Calculated properties

[HSE06 ΔSCF on r²SCAN+rVV10 geometries] α-cristobalite SiO₂(101) slab with single (Q3) silanols at a coverage of 4.9 nm⁻², N atom (in CuH3N2; bonded to H, N and Cu) of the adsorbed product of the step O-Cu(hfac)* + N2H4 → O-Cu(NHNH2)* + Hhfac (earlier: Cu(hfac)2 binds at O-H and loses hfac as Hhfac), coverage 0.61 per nm² (remark: not checked against measurements; the product may have lower forms; less sure, as electrons probably drifted into a level that the hole pulls down; about the mean of a spin-split line): N 1s binding energy minus that of N bonded to 2 H and N in gaseous N₂H₄ = 0.24 eV
[r²SCAN+rVV10] adsorbate-free Mo(110), band of the C-H stretch of CH bonded to two C and two Mo (the lower in wavenumber of 2 such; one mode per cell) at the reacting site after the step C5H5* → C5H4* + H* (earlier: Cp is adsorbed alone), 1.1 nm² cell (remark: the product may have lower forms): average bond length for the stretching mode = 1.115 Å, axial component of the bond's Cartesian interatomic force constant = 25.3 eV/Å²
[PBEsol on r²SCAN geometries] NbSi₂ (niobium disilicide) [P6₂22, No. 180], Cd diffusing interstitially (remark: not checked against measurements): diffusion barrier along [001] = 1.10 eV, Em (3D) = 1.13 eV, solution energy at the highest saddle point, relative to bulk Cd = 6.44 eV
[DFT-LDA] monolayer of SnS-type SnSiTe₂ whose upper sublayer holds Si and Te and whose lower sublayer holds Sn and Te, relaxed from a polar start (remark: not checked against measurements; another form is lower than the polar one): valence band edge Ev relative to the vacuum above the top surface = -4.326 eV, conduction band minimum relative to the top vacuum level = -3.831 eV
[rev-vdW-DF2] SiHI₂ adsorbate on Si-terminated Mo₃Si(110) bearing 5.9 O atoms nm⁻², 1.35 nm² cell (remark: the layer rearranges into a higher form than its reference, and a lower one may exist): nearest-neighbour I_ads–Mo_surf distance = 2.97 Å, nearest-neighbour Si_ads–Mo_surf distance = 2.47 Å, d_max(I-Si) within the adsorbate = 2.67 Å, silicon–hydrogen bond length in the adsorbate = 1.51 Å
[r²SCAN on r²SCAN+rVV10 geometries] pristine InP(110), surface P atom (bonded to 3 In, and to Ti of the adsorbate; 0.2 Å below the adsorbate-free surface's top heavy atom) beside the adsorbed product of the step Ti(NMe2)4 → Ti(NMe2)3* + NMe2*, coverage 0.68 per nm² (remark: the product may have lower forms): Q_Bader of P (ground state) = -1.06 e, net Bader charge of the core-ionized phosphorus atom, core-hole charge included = -1.02 e
[r²SCAN-D4/SMD//B3LYP-D4] the aqueous cleavage of the Si-N bond of Si(OH)F2-NHSiH3 (a cluster model of silicon nitride) by HF with H3PO4, 3 further explicit waters, etchant at 1 mol/L, its parts already together, an alternative to the lowest path found, associative path (remark: this method missed its lab check; rough, as a constrained structure stands in for a saddle; ωB97M-V's Si-N barriers are far below those from measured etch rates): free energy of activation ΔG_act (25 °C, max. rise from reactants or any prior minimum) = 40.5 kJ mol⁻¹
[PBEsol on HSE06 geometries] monoclinic HfO2 [P21/c], Sr on Hf's site next to W on Hf's site, charge -2, spin 1, about C1 symmetry, nucleus: W with 7 O at 1.95 to 2.24 Å, part of the defect and with the most spin (remark: transition-metal guests' couplings missed their lab check; much of the isotropic part may be the PAW potential's error; the PAW potential made test molecules' isotropic parts too large; the orbital term is left out, and may be large; the isotropic part lacks core polarization): isotropic component of the ¹⁸³W hyperfine interaction = -109 MHz
[r²SCAN+rVV10//rev-vdW-DF2] reaction NiCp(NO)* → Ni(cyclo[CCHCHCHCH])(NO)* + H* on Ni-terminated δ-Ni2Si(100) (axes b < a < c) precovered with 15.3 Si per nm², 1.05 nm² cell (remark: the same calculation in rev-vdW-DF2 missed its lab check on clean surfaces' barriers; a lower path, on which other bonds change too, may exist): activation barrier relative to the adsorbed reactant = 2.35 eV, transition-state level on the energy profile, with the gas-phase reactant as zero = -0.48 eV
[r²SCAN on HSE06 geometries] β-gallium oxide [C2/m, No. 12], point defect Cᵢ, charge +1, spin 1/2, about C1 symmetry, nucleus: Ga with 6 O at 1.93 to 2.08 Å, 3.2 Å from the atom with the most spin (remark: this charge is never the stable one; the isotropic part lacks core polarization; in a test radical the isotropic part was over 25% off the all-electron value): Fermi contact term for ⁶⁹Ga = 172 MHz, Ga-69 dipolar hyperfine constant A_dip (A∥ = A_iso + 2A_dip) = 4.88 MHz
[ωB97M-V/SMD//B3LYP-D4] third transition state in the aqueous cleavage of the Ge-N bond of GeF3-NHGe(OH)3 (a cluster model of the oxidised surface of a nitride of Ge) by HF2⁻, 3 further explicit waters, etchant at 1 mol/L, associative path; at this point: 2 H transfers: Ge(central)–N(leaving) Wiberg index = 0.66, intrinsic atomic orbital partial charge on the central germanium atom = 1.82 e, q_IAO(leaving N) = -1.00 e
[r2SCAN meta-GGA] amorphous In-Ga oxide (In:Ga = 1:5), Ga atom (with a share of the trapped electrons; neighbours O at 1.91, 1.92 and 1.96 Å; nearest metal Ga at 2.48 Å; 1.51 Å from the defect) at an O vacancy (charge 0; the missing O was bonded to 3 Ga; nearest metals Ga at 1.5 Å, Ga at 1.5 Å, Ga at 3.4 Å, Ga at 3.7 Å and Ga at 3.7 Å) (remark: such values missed their lab check; a learned potential made the glass; includes a lasting rearrangement of the glass): nuclear quadrupole coupling constant C_Q of ⁷¹Ga = -28.8 MHz, electric field gradient asymmetry parameter = 0.38
[r²SCAN+rVV10] amorphous-phase WO₃, one H2 molecule, at one cell's lowest site, centred 2.74 Å from the nearest atom of the undisturbed glass, closest contact H to O 2.68 Å, at rest (remark: a learned potential made the glass; its cells are open ones, with large voids): net charge of the molecule from Bader analysis = 0.01 e, guest molecule bond length = 0.749 Å, displacement of the most displaced atom of the amorphous host = 0.08 Å, glass-network distortion energy ΔE_dist = 0.01 eV
[r2SCAN meta-GGA] TiAlN₂ [I4₁/amd, No. 141], boron trapped by the aluminum vacancy, B next to 3 N, one Ti atom moved from its own site to a site of Al (remark: rough, from a coarse k-mesh): Ω_rel = 1.2 Å^3
[harmonic transition-state theory on RPBE//rev-vdW-DF2] the reaction CCHCHCHCHC* + O* → CCHCHCHCC* + OH* on Ir(100): log10 of the forward reaction rate per site in s⁻¹ at unit coverages and 200 °C = 2.9, log10 of the forward reaction rate per site in s⁻¹ at unit coverages and 300 °C = 4.8, log10 of the forward reaction rate per site in s⁻¹ at unit coverages and 400 °C = 6.2, log10 of the reverse rate coefficient in s⁻¹ per surface site at 300 °C, for unit coverages of the reacting species = 1.9
[r²SCAN+rVV10 on rescaled rev-vdW-DF2 geometries] Ag_Ti defect 0.4 Å beneath the Si/Ti-terminated (210) surface of TiSi, axes b < c < a (remark: the same calculation in rev-vdW-DF2 missed its lab check on pure metals): formation energy of substitutional Ag on the Ti site (referenced to the elemental solids) = 1.65 eV, energy change on moving the impurity to this site from an equivalent site 5.1 Å below the surface = -1.90 eV
[HSE06 hybrid DFT] hexagonal gallium nitride, Mg_Ga–Va_Ga complex, net spin 0 μB at charge 0 and 1 μB at charge -1, in a metastable form at charge -1: configuration-coordinate difference ΔQ between the q = 0 and q = -1 equilibrium geometries = 2.26 amu^½ Å, maximum displacement of any atom between the q = 0 and q = -1 geometries = 0.17 Å
[LDA + Kubo-Greenwood on PBEsol geometries] HfN (hafnium nitride) [Fm3̄m, No. 225], Mo randomly substituted for Hf, 12.0 per 100 lattice sites, or 24% of the Hf sites, atoms at rest, averaged over directions (remark: the true value may be far higher, owing to localization; functionals differ widely on it): ρ_res = 243 micro-ohm cm, ratio of residual resistivity ρ0 to defect content = 20 μΩ cm per % of sites
[harmonic transition-state theory on RPBE//rev-vdW-DF2] splitting of adsorbed O₂ into 2 adsorbed oxygen atoms on the rhodium (111) surface carrying 3.0 PF₃ species per square nanometer, 1.01 nm² cell: log10 of the forward rate coefficient in s⁻¹ at 200 °C = 12.2, log10 of the forward rate coefficient in s⁻¹ at 300 °C = 12.4, log10 of the forward rate coefficient in s⁻¹ at 400 °C = 12.5, log10 of the reverse rate coefficient in s⁻¹ per surface site at 300 °C, for unit coverages of the reacting species = -9.1
[LC-ωPBE-D3(BJ)/SMD//B3LYP-D4] the aqueous cleavage of the Si-N bond of Si(NH2)(OH)2-NH2 (a cluster model of silicon nitride) by two HF, 3 further explicit waters, etchant at 1 mol/L, its parts already together, associative path (remark: this method missed its lab check): Gibbs free energy change for forming the third intermediate (adduct) from the isolated reactants at 25 °C = -112.7 kJ mol⁻¹, G_rel of the 4th TS (Si–N bond-breaking step, 25 °C, separated reactants as reference) = -66.4 kJ mol⁻¹, ΔG(separated reactants → product complex) at 25 °C = -122.9 kJ mol⁻¹
[RPBE//r²SCAN+rVV10] β-Si₃N₄(0001) at surface densities of 6.0 F nm⁻² and 6.0 NH nm⁻², etch step (*N)2(*NH)SiF + HCl(g) → (*N)(*NH)SiClF + *NH (HCl breaking the Si-N back bond (to *N)), 1.50 nm² cell (remark: r2SCAN+rVV10 missed its lab check on barriers; a higher saddle may lie on the way; the saddle covers only a later part of the step): intrinsic activation barrier (referenced to the adsorbed reactants) = 2.06 eV, transition-state energy relative to the separated reactants = 2.15 eV, overall energy barrier (largest rise from any state to a later one) = 2.15 eV
[HSE06 ΔSCF on r²SCAN geometries] amorphous In-Ga-Zn-O (In:Ga:Zn = 2:1:3), O atom (of those within 4 Å) whose 1s level changes most at an O vacancy (charge 0) (remark: not checked against measurements; a learned potential made the glass; some sites may ionize in a larger cell; some sites include a lasting rearrangement of the glass): avg. ΔBE(O 1s) (27 sites, vs. mean O BE of the defect-free film) = -0.16 eV, lowest O 1s core-level shift among 27 sites, relative to the mean O 1s binding energy of the defect-free film = -1.15 eV, XPS binding-energy shift of O 1s from the oxygen average in the defect-free film (highest value among 27 sites) = 0.60 eV, dispersion (1 s.d.) of oxygen 1s core-level shifts among 27 sites = 0.46 eV, average O 1s BE shift for the 3 sites with 2 In and 1 Ga nearest neighbors (vs. the O mean in the defect-free film) = -0.06 eV, average O 1s BE shift for the 4 sites with 2 In and 2 Zn nearest neighbors (vs. the O mean in the defect-free film) = -0.37 eV
[rev-vdW-DF2] hydroxyl-covered (0001) face of alpha-Al₂O₃ with 15.3 bridged OH groups/nm², band of the Ru-C stretch of CH bonded to two C and Ru (mixed with the skeletal bend at CH bonded to two C and Ru; the higher in wavenumber of 2 such; one mode per cell) at the reacting site after the step Ru(chd)(CO)3 → Ru(chd)(CO)2* + CO (chd = 1,3-cyclohexadiene), 1.4 nm² cell (remark: not checked against measurements; the product may have lower forms; less sure, as it couples to atoms that were held): IR band intensity per simulation cell (electric field along the surface normal) = 0.3 km/mol
[LAK on r²SCAN geometries] amorphous In-Ga-Zn-O (In:Ga:Zn = 1:4:1), Ga atom (bonded to 6 O; 3.74 Å from the defect) at an O vacancy (charge +2; the missing O was bonded to 1 In, 2 Ga and 1 Zn; nearest metals In at 2.4 Å, Ga at 2.5 Å, Zn at 2.7 Å, Ga at 2.8 Å and Zn at 3.2 Å) (remark: such values missed their lab check; a learned potential made the glass; includes a lasting rearrangement of the glass): nuclear quadrupole coupling constant C_Q of ⁷¹Ga = -16.8 MHz